Computed values

When an O atom (bonded to 3 Al at 1.78 to 2.06 Å; 2.2 Å from the defect's centre; 5.4 Å into the amorphous Al2O3 from the interface) at interstitial H (charge +1; 4.2 Å into the amorphous Al2O3 from the interface) in a stack of amorphous Al2O3 on bixbyite In2O3(001) is calculated with r²SCAN ΔSCF on HSE06 geometries (remark: atoms' shifts narrowly missed their lab check; one small model of the interface; includes a wider rearrangement of the stack; includes this model's interface dipole), the core-level O 1s binding-energy shift (relative to the mean line inside the bixbyite In2O3 without the defect) is 1.52 eV.